Simulation summary

alpha-quartz SiO2 [P3221], N on O's site next to P on Si's site, charge -1, spin 1/2, about C1 symmetry, nucleus: O with 1 Si at 1.61 Å and 1 P at 1.65 Å, 1.65 Å from the atom with the most spin by PBEsol on HSE06 geometries (remark: this charge is never the stable one) -> isotropic ¹⁷O hyperfine coupling a -56.7 MHz, axial ¹⁷O hyperfine coupling b (A∥ = a + 2b) -2.10 MHz, quadrupole coupling eQVzz/h of ¹⁷O -7.10 MHz, net spin on the atom (in its Voronoi cell) 0.020 electrons